Calculated properties

transition-state theory on r2SCAN+rVV10 predicts that the reaction Mo(PhEt)2 → C16H19Mo* + H* (by C-H scission, on the surface's metal atoms; Mo(PhEt)2 = bis(ethylbenzene)molybdenum) at a full inhibitor layer of pyridine (bound by pyridine → C5H4N* + ½ H2; 4.5 per nm²), less one molecule per cell, on clean TiN(100) (1.78 nm² supercell, gas pressure 10 Pa) (remark: not checked against measurements; a structure isn't fully relaxed; an unconfirmed saddle; with estimated vibrations) has a log10 of the reaction probability per collision (250 °C) of -19.2.